Computed values

Within SOGGA, WV$_2$TaC$_4$ in No. 25 is found to have a DOS near E$_F$ (about ±0.2 eV) of 0.459 states/eV per atom.
Within MACE-MPA-0 (machine-learned potential), AlB$_2$ in No. 191 (-0.5% [0001] uniaxial strain) is found to have a strain energy of 0.186 meV atom⁻¹ and a stress along the uniaxial loading direction (positive for tension) of -1.429 GPa.
Within PBEsol, PbGe$_3$Si in No. 44 (+3% [010] uniaxial strain) is found to have a frequency of the lowest Γ-point optical mode (negative values denote imaginary frequencies) of 30.00 cm⁻¹.
Within PBEsol, HfSn$_2$PtS$_8$ in No. 12 is found to have an enthalpy of formation of -0.68 eV per atom.